First-principles data

Q: What does r²SCAN give for LaMn2GeN in Cmcm?
A: The largest spin moment within a sphere is 3.10 μB and the best other order less best altermagnet is -203 meV per magnetic atom.

Task: estimate the r²SCAN result for Co21Sn2B6 in Fm-3m.
Answer: log moment slope with log volume 2.16 and hydrostatic bulk modulus 210 GPa